DFT results

## MgZr5 in R-3m
r2SCAN meta-GGA results
energy of formation: 0.05 eV per atom